First-principles data

compound  symmetry  theory  shear modulus [GPa]  Young's modulus [GPa]  Poisson ratio  density [g/cm³]  hydrostatic bulk modulus [GPa]  universal anisotropy index  measured
rhombohedral Ca₂MgZn₁₆ intermetallic  R3m, rhombohedral  r2SCAN meta-GGA  44.9  113  0.25  6.24  76.3  0.12  -
tetragonal SrIr₂Sn₂ intermetallic  P4/nmm, tetragonal  r2SCAN meta-GGA  35.2  95.9  0.36  10.6  116  0.08  -
Ta3Rh  Pm-3n  r2SCAN meta-GGA  118  304  0.29  15.8  238  0.62  -
cubic BaSrSn intermetallic  F4̄3m, cubic  r2SCAN meta-GGA  13.2  33.5  0.27  4.09  23.9  0.44  -
orthorhombic YGe₃ (yttrium germanide)  Cmcm, orthorhombic  r2SCAN meta-GGA  56.9  138  0.21  6.16  80.2  0.11  -
tetragonal VFePd₂ intermetallic  P4/mmm, tetragonal  r2SCAN meta-GGA  89.4  229  0.28  9.46  172  0.98  -
cubic TiCoPtZn intermetallic  F4̄3m, cubic  r2SCAN meta-GGA  73.8  195  0.32  11.1  184  1.5  -
monoclinic Ca₅As₈ (calcium arsenide)  C2/m, monoclinic  r2SCAN+rVV10  35.0  85.2  0.22  4.07  50.4  0.46  -
Sr3Al2As4  C2/c  r2SCAN+rVV10  30.7  76.8  0.25  4.27  50.7  0.51  density = 4.259 g/cm³ (monoclinic, 200 K, from X-ray cell)
tetragonal HoCu₄Al₈ intermetallic  I4/mmm, tetragonal  r2SCAN meta-GGA  73.1  181  0.24  5.44  115  0.03  -
rhombohedral Ag₃VSeS₃  R3m, rhombohedral  r2SCAN+rVV10  8.7  23.6  0.35  4.32  25.7  2.5  -
rhombohedral Ca₃Te₂ (calcium telluride)  R3̄m, rhombohedral  r2SCAN+rVV10  15.9  40.8  0.28  3.48  30.8  1.1  -
monoclinic SrLa₂PtO₆ (strontium lanthanum platinum oxide)  P2₁/c, monoclinic  r2SCAN meta-GGA  44.6  121  0.36  7.45  138  1.1  -
tetragonal Sc₂HfSb₃ (scandium hafnium antimonide)  I4/mmm, tetragonal  r2SCAN+rVV10  47.8  120  0.26  7.11  83.4  1.4  -
Ni6GeSi  P4/mmm  r2SCAN meta-GGA  105  273  0.30  8.78  227  0.44  -
hexagonal TiMo₂GaC₂ (titanium molybdenum gallium carbide)  P6₃/mmc, hexagonal  r2SCAN meta-GGA  137  345  0.26  7.68  237  0.08  -
Sr2AuRhO6  C2/m  r2SCAN meta-GGA  32.5  89.1  0.37  6.87  109  6.1  -
orthorhombic La₂Al₃Si₄ (lanthanum aluminum silicide)  Cmce, orthorhombic  r2SCAN meta-GGA  51.1  126  0.23  4.39  78.3  0.22  -
tetragonal Ag₂Au₉In intermetallic  P4/mmm, tetragonal  r2SCAN meta-GGA  17.4  50.2  0.44  16.4  136  0.68  -
Zr3Ni2Ge4  C2/m  r2SCAN meta-GGA  59.7  157  0.32  7.65  142  1.1  -
tetragonal Mg₅PdAu₄ intermetallic  P4/mmm, tetragonal  r2SCAN meta-GGA  31.6  85.2  0.35  9.85  94.9  3.6  -
monoclinic Ca₂AgZn intermetallic  P2₁/m, monoclinic  r2SCAN meta-GGA  14.5  38.5  0.32  3.96  35.7  0.87  -
LuFe4Al8  I4/mmm  r2SCAN meta-GGA  90.8  218  0.20  5.46  122  0.28  -
cubic NiRh₇ intermetallic  Fm3̄m, cubic  r2SCAN meta-GGA  148  376  0.27  12  267  0.37  -
cubic EuMgNiH₄ (europium magnesium nickel hydride)  P2₁3, cubic  r2SCAN meta-GGA  33.7  83.8  0.24  5.09  54.3  0.04  -
Ba2PtZn2  C2/m  r2SCAN meta-GGA  13.2  34.7  0.32  6.68  30.5  0.32  -
tetragonal MoSb₄O₁₂  I4/mmm, tetragonal  r2SCAN+U  117  286  0.22  6.02  169  0.64  -
orthorhombic Sc₄Ga₃Al intermetallic  Pmm2, orthorhombic  r2SCAN meta-GGA  45.5  115  0.26  4.27  78.6  1.5  -
La5AlS4  I4/m  r2SCAN+rVV10  39.4  100  0.27  5.28  73.1  1.8  -
tetragonal Ti₂Fe₂CoIrGa₂  P4̄m2, tetragonal  r2SCAN meta-GGA  128  317  0.23  9.85  197  0.08  -
tetragonal Pd₄Cu₃Zn intermetallic  I4/mmm, tetragonal  r2SCAN meta-GGA  57.8  156  0.35  10.6  171  2.8  Pd4Cu3Zn (bortnikovite, tetragonal, P4/mmm): density = 11.16 g/cm³ (calculated from X-ray cell, natural mineral)
monoclinic Ag₂ZrTe₃ (silver zirconium telluride)  C2/m, monoclinic  r2SCAN+rVV10  17.9  46.9  0.31  6.87  39.5  0.96  -